Simulation summary

Formula	Symmetry	Case	Theory	Remark	Result
alpha-Ti	P63/mmc	Sb substituting for Ti, 1 in 36	DFT (PBEsol)	-	lattice constant a 2.902 Å; length of lattice vector c 4.610 Å; average distance from the dopant site to its 12 nearest neighbors 2.891 Å; atomic volume change ΔΩ/Ω_0 0.508 %
BaCu2Se2	Pnma	(001) surface, 21.3 Å film	hybrid DFT (HSE06)	-	conduction band minimum below the vacuum level 1.80 eV
TiMoCN	P63mc	neutral N vacancy, 32-atom cell, from the pure elements	DFT (PBEsol)	-	defect formation energy 2.53 eV
Ga2Al5P5As2	Cm	-	N12	doubtful: it includes the strain energy of another functional's geometry	E_f -0.44 eV atom⁻¹
Co2NiPtB4	Cm	-	PET-OMat-S (machine-learned potential)	-	θ_D from elastic constants 502.1 K
Ba2Pt2In	C2/c	-	DFT (PBEsol)	-	wavenumber of the lowest-lying optical phonon at the Brillouin zone centre (negative if imaginary) 52.08 cm⁻¹
beta-YPS	C2/m	Mn(Si), 1/6 substitution	DFT (PBEsol)	-	M_tot per cell 3 Bohr magnetons; maximum local spin moment 2.236 Bohr magnetons
V2Pt9Ag	P4/mmm	Au substituting for Pt (site 1 of 4), 1 in 18	MACE-MPA-0 (machine-learned potential)	-	substitution energy 0.13 eV
HfTa2Nb3C6	P3m1	Ge(C) (site 5 of 6), 1/24 substitution	hybrid DFT (HSE06)	-	D(E) averaged from about 0.4 eV below to about 0.4 eV above E_F 0.256 states/eV per atom
Hf2Zr2SnS10	C2/m	2D form, 2-layer slab	DFT (LDA)	-	electron effective mass 0.41 m_0
HfGe4SiN8	R3m	-	hybrid DFT (HSE06)	-	computed width of the largest electronic gap close to E_F 2.764 eV; computed energy gap between occupied and unoccupied states 2.764 eV
(0001)-oriented η-TiNi3 surface	-	14.4 Å slab	DFT (r2SCAN)	-	mean nearest-neighbour (NN) spacing 2.464 Å; separation of the film's two opposite outermost atomic planes 12.31 Å; minimum interatomic distance 2.422 Å